Simulation summary

At the HISS level, a neutral Ti vacancy in Ti6PtAu [Pm-3] (32-atom cell) shows a density of states within about 0.4 eV of the Fermi level of 0.686 states/eV per atom.